formula	space group	system	method	remark	result
InTi₂N MAX phase	-	-	PBEsol+DMFT	-	largest paramagnetic-state d-shell local moment at long times 0.108 μB; max. d-shell μ_inst 1.562 μB
Zn₂Cd₂MgS₅	Imm2	-	PBEsol	-	average volume per atom 22 Å³ per atom
Ga₆Te₃SeS₂	Cm	free-standing 2D crystal, 2 layers	r²SCAN+D3(BJ)	-	theoretical lowest direct bandgap 1.852 eV
Sn₂PbBaO₆	Pmm2	Sr_{Ba} center, 1 in 4	CAM-B3LYP	-	theoretical largest gap near E_F 5.714 eV; theoretical gap between the highest occupied and lowest unoccupied levels 5.714 eV
Zn₂HgMgTe₃Se	Cm	-	r2SCAN	-	average volume per atom 30 Å³ per atom
AlGaInSb₃	Pm	Zn_{Al} center (site 2 of 2), 1 in 4	r2SCAN	-	unit-cell parameter a 7.652 Å; unit cell dimension b 4.423 Å; unit-cell edge length c 10.95 Å; average nearest-neighbor distance at the 4-coordinate dopant site 2.647 Å; change in cell volume per atom -0.754 %
Bi₂AuSb	R3̄m	-	PBEsol	-	lowest zone-centre optic mode frequency (negative when imaginary) 70.41 cm-1
RuTa	-	(010) slab, about 10 Å thick, with Co for the outermost Ru	mBEEF	doubtful	workfunction 5.0 eV
Sn₂Rh₂Sr	I4/mmm	(101) surface plane, 8.2 Å film	HSE06	-	workfunction 3.9 eV
Mn₂MgO₈	P3̄m1	-	rVV10	-	theoretical lowest direct bandgap 1.589 eV
ReW₂O₉	Cmmm	Va_{O}⁰ center (site 2 of 4), 24-atom cell	AM05	-	electronic DOS in a window of about ±0.4 eV centered on the Fermi energy 0.305 states/eV per atom
stannite InZn₂CuS₄	I4̄2m	-	r2SCAN	-	theoretical largest gap near E_F 1.194 eV; theoretical gap between the highest occupied and lowest unoccupied levels 1.194 eV
Sn₃Au₂	R3̄c	Ag_{Au} center, 1 in 12	MACE-MPA-0 (machine-learned potential)	-	substitutional energy 0.3 eV
layered MoLiO₂	R3̄m	(101̄0) surface plane, 5.6 Å film	HSE06	-	electronic DOS in a window of about ±0.2 eV centered on the Fermi energy 0.170 states/eV per atom
In₂Co	I4/mcm	-	r2SCAN	doubtful: it includes the strain energy of another functional's geometry	E_form 0.1 eV/atom
Cu₄ZrMg₃	R3̄m	-	PBEsol	-	lowest zone-centre optic mode frequency (negative when imaginary) 86.46 cm-1
Rb5Cl4I	C2/m	(100) surface, 6.8 Å film	HSE06	-	specific surface energy 0.3 J/m²
VSi2	P3212	-	HSE06	-	electronic DOS in a window of about ±0.4 eV centered on the Fermi energy 0.319 states/eV per atom
Au₂Mg₅Ba	Immm	-	PBEsol	-	electronic DOS in a window of about ±0.4 eV centered on the Fermi energy 0.551 states/eV per atom
FrAsH	C2/m	(010) surface plane, 8.6 Å film	PBEsol	-	theoretical electronic band gap 0.0 eV
NaMn3O6	C2/m	(010) surface, 4.2 Å film	PBEsol+SOC	-	max. atomic spin moment m_s 3.088 μB; maximum absolute site-resolved orbital moment m_orb 0.017 μB
Nb₄Ba₅O₁₅	P3̄m1	Sc_{Ba} center (site 3 of 3), 1 in 5	PBEsol	-	substitutional energy 0.4 eV
CuMgSi	P31m	Sn_{Si} center (next to 6 Cu and 3 Mg), 1 in 9	r2SCAN	-	substitutional energy 0.2 eV
Al₂Cu₃Y	P6/mmm	Cu_{Al}⁰ center, 36-atom cell, from the pure elements	PET-MAD-S 1.6 (machine-learned potential)	-	E_f 0.6 eV